- uncovered (110) face of molybdenum, surface Mo atom (bonded to 10 Mo, and to C and F of the adsorbate; level with the adsorbate-free surface's top heavy atom; one of 3 alike) beside reacted hexafluorobutadiene (split into C4F4 (on Mo) and 2 × F (on Mo)), adsorption density 0.89 nm⁻²: r2SCAN ΔSCF on r2SCAN+rVV10 geometries (remark: its lab check passed, but had no case like this; other products may be lower) core-level Mo 3d5/2 binding energy (from the Fermi level, calibrated to one measured line) 227.87 eV, core-level Mo 3d5/2 binding-energy shift (relative to the substrate's own line) -0.02 eV, initial-state part of the Mo 3d5/2 shift (relative to the substrate's own line) 0.15 eV, final-state (screening) part of the Mo 3d5/2 shift (relative to the substrate's own line) -0.17 eV